Simulation summary

formula & case & theory & remark & result \\
\hline
elementary step SiF3* + * → SiF2* + F* on Ir(100) & - & harmonic transition-state theory on RPBE//rev-vdW-DF2 & - & log10 of the forward rate constant in s⁻¹ (200 °C) -1.6; log10 of the forward rate constant in s⁻¹ (300 °C) 0.9; log10 of the forward rate constant in s⁻¹ (400 °C) 2.6; log10 of the backward rate constant in s⁻¹ (300 °C, per site at unit coverages) 8.7 \\
reaction Al(CH3CH(CH2)CH3)(Me-amd)* → Al(CH3CH(CH2)CH3)* + Me-amd* on Al-terminated NiAl(100) & Me-amd: N,N'-dimethylacetamidinate & harmonic transition-state theory on r2SCAN+rVV10//rev-vdW-DF2 & the same calculation in rev-vdW-DF2 missed its lab check on barriers; DFT didn't follow the whole path & log10 of the forward rate constant in s⁻¹ (200 °C) 3.8; log10 of the forward rate constant in s⁻¹ (300 °C) 5.4; log10 of the forward rate constant in s⁻¹ (400 °C) 6.6; log10 of the backward rate constant in s⁻¹ (300 °C, per site at unit coverages) 4.2 \\
I abstraction from ZrI4* by adsorbed Al(N(CH3)2)3, giving Al(N(CH3)2)3I* and ZrI3*, on D023-structured ZrAl3(110) with Al termination & - & harmonic transition-state theory on RPBE//rev-vdW-DF2 & a lower path, on which other bonds change too, may exist & log10 of the forward rate constant in s⁻¹ (200 °C, per site at unit coverages) -3.4; log10 of the forward rate constant in s⁻¹ (300 °C, per site at unit coverages) -0.6; log10 of the forward rate constant in s⁻¹ (400 °C, per site at unit coverages) 1.4; log10 of the backward rate constant in s⁻¹ (300 °C, per site at unit coverages) 2.9 \\
reaction Ru(C2H5)Cp(CO)2* → Ru(C2H5)Cp(CO)* + CO* on Ru(10-15) precovered with 1.8 (Cp) per nm² & in-plane cell area 1.69 nm² & harmonic transition-state theory on rev-vdW-DF2 & this method missed its lab check on clean surfaces' barriers; may be too fast, as any rise to the separated fragments isn't counted & log10 of the forward rate constant in s⁻¹ (200 °C) 12.4; log10 of the forward rate constant in s⁻¹ (300 °C) 12.4; log10 of the forward rate constant in s⁻¹ (400 °C) 12.5; log10 of the reaction probability per collision from the gas (300 °C, if the layer doesn't block it) 0.0 \\
reaction AlH3(N(CH3)3)* → AlH3* + N(CH3)3* on Rh(111) precovered with 2.5 Me-amd per nm² & 1.57 nm² cell, Me-amd: N,N'-dimethylacetamidinate & harmonic transition-state theory on rev-vdW-DF2 & this method missed its lab check on clean surfaces' barriers; it may split as it lands; no saddle, and the path may rise further; may be too fast, as any rise to the separated fragments isn't counted & log10 of the forward rate constant in s⁻¹ (200 °C) 3.4; log10 of the forward rate constant in s⁻¹ (300 °C) 5.4; log10 of the forward rate constant in s⁻¹ (400 °C) 6.8 \\
surface reaction Al(C2H5)Cl_ads → Al(C2H5)_ads + Cl_ads on RuAl(110), Al/Ru termination & - & harmonic transition-state theory on RPBE//rev-vdW-DF2 & - & log10 of the forward rate constant in s⁻¹ (200 °C) 13.0; log10 of the forward rate constant in s⁻¹ (300 °C) 13.1; log10 of the forward rate constant in s⁻¹ (400 °C) 13.1; log10 of the backward rate constant in s⁻¹ (300 °C, per site at unit coverages) 11.7 \\
surface reaction MoBr(ads) → Mo(ads) + Br(ads) on hexagonal MoSi2(10-11) with Si termination & - & harmonic transition-state theory on RPBE//rev-vdW-DF2 & no saddle, and the path may rise further & log10 of the forward rate constant in s⁻¹ (200 °C) 2.5; log10 of the forward rate constant in s⁻¹ (300 °C) 4.4; log10 of the forward rate constant in s⁻¹ (400 °C) 5.6 \\
cyclo[CH2CH2CH2CH2CH2]* → cyclo[CH2CH2CH2CH2CH]* + H* over Si-terminated HfSi(210) in the b < c < a axis setting & - & harmonic transition-state theory on rev-vdW-DF2 & this method missed its lab check on barriers & log10 of the forward rate constant in s⁻¹ (200 °C) 3.8; log10 of the forward rate constant in s⁻¹ (300 °C) 5.3; log10 of the forward rate constant in s⁻¹ (400 °C) 6.3; log10 of the backward rate constant in s⁻¹ (300 °C, per site at unit coverages) 9.2; log10 of the reaction probability per collision from the gas (300 °C) -6.3 \\
SiH2Cl2* → SiH2Cl* + Cl* on CsCl-type RuSi(110), Ru/Si termination, 2.1 C(CH2)3 per nm² precoverage & 0.97 nm² cell, tmm: trimethylenemethane & harmonic transition-state theory on r2SCAN+rVV10//rev-vdW-DF2 & the same calculation in rev-vdW-DF2 missed its lab check on clean surfaces' barriers; the surface itself rearranges; the layer rearranges into a higher form than its reference, and a lower one may exist; an adsorbed state may be short-lived; it may split as it lands; the barrier may be far too high, as the path may not begin at the reactant's lowest pose & log10 of the forward rate constant in s⁻¹ (200 °C) 5.9; log10 of the forward rate constant in s⁻¹ (300 °C) 7.1; log10 of the forward rate constant in s⁻¹ (400 °C) 7.9 \\
the reaction Si(CH3)3(N(C(CH3)(NCH3))(CH3))* → Si(CH3)2(N(C(CH3)(NCH3))(CH3))* + CH3* on Co(0001) & - & harmonic transition-state theory on RPBE//rev-vdW-DF2 & the reactant is unbound in this method, so this means little & log10 of the forward rate constant in s⁻¹ (200 °C) -0.3; log10 of the forward rate constant in s⁻¹ (300 °C) 1.8; log10 of the forward rate constant in s⁻¹ (400 °C) 3.3 \\
decomposition of surface-bound Mo(CH2CHCHCH2)3 to surface-bound Mo(CH2CHCHCH2)2(CH2CHCHCH) and H on Mo(110) with 11.4 coadsorbed O atoms per nm² & in-plane cell area 1.75 nm² & harmonic transition-state theory on rev-vdW-DF2 & this method missed its lab check on clean surfaces' barriers; the layer has a lower arrangement that the search missed; a lower path may have been missed; may be too fast, as any rise to the separated fragments isn't counted & log10 of the forward rate constant in s⁻¹ (200 °C) 7.6; log10 of the forward rate constant in s⁻¹ (300 °C) 8.6; log10 of the forward rate constant in s⁻¹ (400 °C) 9.3 \\
reaction TiCpCl3* + SiI3* → TiCpCl2* + SiClI3* on Si/Ti-terminated C54-TiSi2(131) (axes a < b < c) & - & harmonic transition-state theory on r2SCAN+rVV10//rev-vdW-DF2 & the same calculation in rev-vdW-DF2 missed its lab check on barriers; only an estimate, as no saddle converged; a reactant or product has no intact minimum & log10 of the forward rate constant in s⁻¹ (200 °C, per site at unit coverages) -7.6; log10 of the forward rate constant in s⁻¹ (300 °C, per site at unit coverages) -4.1; log10 of the forward rate constant in s⁻¹ (400 °C, per site at unit coverages) -1.7 \\
the reaction CH3CH2CH2* → CH3CHCH2* + H* on Al-terminated Ni2Al3(10-11) & - & harmonic transition-state theory on r2SCAN+rVV10//rev-vdW-DF2 & the same calculation in rev-vdW-DF2 missed its lab check on barriers & log10 of the forward rate constant in s⁻¹ (200 °C) 2.2; log10 of the forward rate constant in s⁻¹ (300 °C) 4.1; log10 of the forward rate constant in s⁻¹ (400 °C) 5.4; log10 of the backward rate constant in s⁻¹ (300 °C, per site at unit coverages) 2.0 \\
the reaction SiH3SiH2SiH2* → SiH2SiH2* + SiH3* on Co/Si-terminated CoSi2(110) & - & harmonic transition-state theory on r2SCAN+rVV10//rev-vdW-DF2 & the same calculation in rev-vdW-DF2 missed its lab check on barriers; a bond is so stretched that an adsorbate may be little more than its pieces; the barrier may be far too high, as the path may not begin at the reactant's lowest pose; no saddle, as the path falls straight to the products & log10 of the forward rate constant in s⁻¹ (200 °C) 7.4; log10 of the forward rate constant in s⁻¹ (300 °C) 8.3; log10 of the forward rate constant in s⁻¹ (400 °C) 8.9 \\
reaction Ni(acac)2* → Ni(acac)* + acac* on Ni/Si-terminated NiSi(111) precovered with 5.2 Cl per nm² & 1.54 nm² cell, acac: acetylacetonate & harmonic transition-state theory on RPBE//rev-vdW-DF2 & the layer rearranges into a higher form than its reference, and a lower one may exist; the search may have missed a lower arrangement of the layer; a lower path may have been missed; the saddle is mainly another motion than the bond's breaking; may be too fast, as any rise to the separated fragments isn't counted; DFT didn't follow the whole path; the reactant is unbound in this method, so this means little & log10 of the forward rate constant in s⁻¹ (200 °C) 10.0; log10 of the forward rate constant in s⁻¹ (300 °C) 10.6; log10 of the forward rate constant in s⁻¹ (400 °C) 11.0 \\
bond scission step BH2N(C(CH3)(NCH(CH3)2))(CH(CH3)2)(a) → BHN(C(CH3)(NCH(CH3)2))(CH(CH3)2)(a) + H(a) on the Cu(111) facet & - & harmonic transition-state theory on optB88-vdW//rev-vdW-DF2 & the same calculation in rev-vdW-DF2 missed its lab check on barriers; a lower, chelated state may have been missed & log10 of the forward rate constant in s⁻¹ (200 °C) 6.7; log10 of the forward rate constant in s⁻¹ (300 °C) 7.8; log10 of the forward rate constant in s⁻¹ (400 °C) 8.7 \\
reaction Al(acac)I* → AlI* + acac* on Al/Cu-terminated θ-CuAl2(101) & acac: acetylacetonate & harmonic transition-state theory on r2SCAN+rVV10//rev-vdW-DF2 & the same calculation in rev-vdW-DF2 missed its lab check on barriers & log10 of the forward rate constant in s⁻¹ (200 °C) 1.4; log10 of the forward rate constant in s⁻¹ (300 °C) 3.8; log10 of the forward rate constant in s⁻¹ (400 °C) 5.5; log10 of the backward rate constant in s⁻¹ (300 °C, per site at unit coverages) 7.8 \\